## SiH3SiH2SiH2 adsorbed on Si-terminated Mo3Si(110) precovered with 8.9 Cl per nm², 1.35 nm² cell
rev-vdW-DF2 results
remark: this method missed its lab check on clean surfaces; the surface itself rearranges; the layer rearranges into a higher form than its reference, and a lower one may exist; an adsorbed state may be short-lived; an adsorbate has partly split
change in adsorption energy relative to the clean surface (positive = weaker binding): 2.21 eV